First-principles data

Calculations on the reaction SiCH3* → CH3* + Si* on Si-terminated IrSi(011) (axes b < a < c) with RPBE//rev-vdW-DF2 yield an activation energy (E_a) relative to the adsorbed reactant state of 1.38 eV.
With RPBE//rev-vdW-DF2, we obtain for the reaction CCCC* → CCC* + C* on Al/Co-terminated CoAl(110) an activation energy (E_a) relative to the adsorbed reactant state of 1.67 eV.
With r2SCAN+rVV10//rev-vdW-DF2, we obtain for the reaction MoOCl4* → MoOCl3* + Cl* on Mo(110) precovered with 5.3 Cl per nm² (1.12 nm² cell) (remark: the same calculation in rev-vdW-DF2 missed its lab check on clean surfaces' barriers; the layer rearranges into a higher form than its reference, and a lower one may exist; it may split as it lands) an activation energy (E_a) relative to the adsorbed reactant state of 0.23 eV and an activation energy of the reverse reaction from the separately adsorbed products of 0.75 eV.
Calculations on breakdown of CH3NC(CH3)NCH2 already adsorbed on Al-terminated θ-CuAl2(001) into co-products CH3CNCH3* and CH2N* with rev-vdW-DF2 (remark: this method missed its lab check) yield an activation energy (E_a) relative to the adsorbed reactant state of 0.97 eV and a transition-state level on the energy profile, with the gas-phase reactant as zero of -2.50 eV.